{"compound": "B20 CoSi", "space_group": "P213", "method": "PBEsol", "density [g/cm³]": 6.85, "energy above competing phases [meV/atom]": -147, "states at Fermi level [per eV per atom]": 0.16, "experiment": "density = 6.6 g/cm³ (cubic)"}